DFT results

Formula & Space group & Case & Functional & Density of states within about 0.4 eV of the Fermi energy [states/eV per atom] & DOS spin polarization near EF [%] & Largest local magnetic moment (spin contribution) [μ_B] \\
\hline
gadolinium lutetium copper silicide GdLuCu2Si2 & P-3m1, trigonal & 1 + 1 superlattice & SOGGA & 0.420 & 5.20 & 6.826 \\